With r²SCAN, we obtain for Os substituting for N in TaN (tantalum nitride) (P-6m2) (rich limits set by the pure elements or spontaneous vacancies, ignoring other compounds) (remark: not checked against measurements; may not be converged with the cell's size) a heat of solution of bulk osmium at the Ta-rich limit of 9.57 eV and a heat of solution of bulk osmium at the N-rich limit of 12.22 eV.

Calculations on an excess Na atom in non-crystalline Ru72B28 (relaxed from the largest voids, mean over sites) with r²SCAN (remark: not checked against measurements; a learned potential made the glass) yield a solution energy relative to bulk Na of 2.62 eV.

With r2SCAN+rVV10 on rescaled r2SCAN geometries, we obtain for the P interstitial in CoAl (cobalt aluminide) (Pm-3m) (most stable site, P taken from P2 gas) (remark: not checked against measurements; run without spin, though r2SCAN would give the crystal moments; the small cell strains the interstitial, raising its energy) a solution energy without ZPE correction of 5.25 eV and a ZPE-corrected solution energy (ZPE from r2SCAN) of 5.31 eV.

With r²SCAN, we obtain for Rh substituting for B in TiB2 (titanium diboride) (P6/mmm) (rich limits set by the pure elements or spontaneous vacancies, ignoring other compounds) (remark: not checked against measurements; may not be converged with the cell's size) a heat of solution of bulk rhodium at the Ti-rich limit of 4.11 eV and a heat of solution of bulk rhodium at the B-rich limit of 5.79 eV.

Calculations on Cu on Ti's site in TiSi (Pnma) (rich limits set by the pure elements or spontaneous vacancies, ignoring other compounds) with optB86b-vdW on r2SCAN geometries (remark: not checked against measurements) yield a heat of solution of bulk copper at the Ti-rich limit of 2.91 eV and a heat of solution of bulk copper at the Si-rich limit of 1.36 eV.

Calculations on Ag substituting for Si in Ti3SiC2 (titanium silicon carbide) (P63/mmc) with optB86b-vdW on r2SCAN geometries (remark: not checked against measurements) yield a dissolution energy of Ag with elemental bulk Ag and Si as reference states of 1.62 eV.

With PBEsol on r2SCAN geometries, we obtain for In substituting for Ta in Ta4N5 (I4/m) (remark: not checked against measurements) a dissolution energy of In with elemental bulk In and Ta as reference states of 4.90 eV.

Calculations on interstitial Mo in a-SiCN:H with 21 at.% H (charge +2, Fermi level at mid-gap, mean over cells' lowest sites) with r2SCAN+rVV10 on r2SCAN geometries (remark: not checked against measurements; the glass is a bond-switching model; the guest binds to a flaw of the glass in some cells; the glass settled further in some cells) yield a solution energy relative to bulk Mo of 3.16 eV and a solution energy with a gas-phase Mo atom as reference of -2.82 eV.